Simulation summary

compound  space group  theory  result  expt.
rock-salt lutetium nitride  -  r2SCAN  theoretical density 11.81 g/cm3; energy above the convex hull of competing phases -730 meV/atom; E_coh per atom 6.63 eV per atom  density = 11.6 g/cm³ (cubic, 298 K)
GdRh  No. 221  r2SCAN  theoretical density 10.55 g/cm3; energy above the convex hull of competing phases -44 meV/atom; E_coh per atom 5.51 eV per atom; density of states at the Fermi level 0.40 per eV per atom  -